Calculated properties

[an optimally tuned hybrid (PBE-based, with a spin-orbit correction)] Cu3TaTe4 (P-43m, cubic): calculated lowest direct band gap minus fundamental band gap from the optimally tuned hybrid = 0.59 eV
[an optimally tuned hybrid (PBE-based, with a spin-orbit correction)] Rb2AlH2F3 (Cmmm): calculated lowest direct band gap minus fundamental band gap from the optimally tuned hybrid = 0.00 eV
[an optimally tuned hybrid (PBE-based, with a spin-orbit correction)] double perovskite Sr2AlTaO6: calculated lowest direct band gap minus fundamental band gap from the optimally tuned hybrid = 0.00 eV
[an optimally tuned hybrid (PBE-based, with a spin-orbit correction)] Mg2HgCdSe4 (I-42m): calculated lowest direct band gap minus fundamental band gap from the optimally tuned hybrid = 0.00 eV
[an optimally tuned hybrid (PBE-based)] Mg2PN3 (Cmc21): calculated lowest direct band gap minus fundamental band gap from the optimally tuned hybrid = 0.73 eV, tuned short-range Hartree–Fock exchange fraction = 28.9 %, Wannier function spread (tuning orbital) = 1.32 Å²
[an optimally tuned hybrid (PBE-based, with a spin-orbit correction)] Mg3TeSe2 (Immm): calculated lowest direct band gap minus fundamental band gap from the optimally tuned hybrid = 0.00 eV
[an optimally tuned hybrid (PBE-based, with a spin-orbit correction)] Ba4Ge2Te5Se3 (P1, triclinic): calculated lowest direct band gap minus fundamental band gap from the optimally tuned hybrid = 0.00 eV
[an optimally tuned hybrid (PBE-based, with a spin-orbit correction)] Na4Ge2Te5 (P-1, triclinic): calculated lowest direct band gap minus fundamental band gap from the optimally tuned hybrid = 0.06 eV
[an optimally tuned hybrid (PBE-based, with a spin-orbit correction)] CaTa2O6 (Pnma): calculated lowest direct band gap minus fundamental band gap from the optimally tuned hybrid = 0.00 eV
[an optimally tuned hybrid (PBE-based, with a spin-orbit correction)] Au2Ta4O11 (Cc, monoclinic): calculated lowest direct band gap minus fundamental band gap from the optimally tuned hybrid = 0.11 eV
[an optimally tuned hybrid (PBE-based, with a spin-orbit correction)] Zn3BeSe4 (I-42m, tetragonal): calculated lowest direct band gap minus fundamental band gap from the optimally tuned hybrid = 0.00 eV
[an optimally tuned hybrid (PBE-based, with a spin-orbit correction)] MgSbF5 (C2/c, monoclinic): calculated lowest direct band gap minus fundamental band gap from the optimally tuned hybrid = 0.02 eV
[an optimally tuned hybrid (PBE-based, with a spin-orbit correction)] ε-Ag2V4O11 (C2/m): calculated lowest direct band gap minus fundamental band gap from the optimally tuned hybrid = 0.18 eV
[an optimally tuned hybrid (PBE-based, with a spin-orbit correction)] CuHgSI (Pna21, orthorhombic): calculated lowest direct band gap minus fundamental band gap from the optimally tuned hybrid = 0.00 eV
[an optimally tuned hybrid (PBE-based, with a spin-orbit correction)] Ca3TeSe2 (Immm, orthorhombic): calculated lowest direct band gap minus fundamental band gap from the optimally tuned hybrid = 0.56 eV
[an optimally tuned hybrid (PBE-based, with a spin-orbit correction)] Ba4Hf3O10 (I4/mmm, tetragonal): calculated lowest direct band gap minus fundamental band gap from the optimally tuned hybrid = 0.04 eV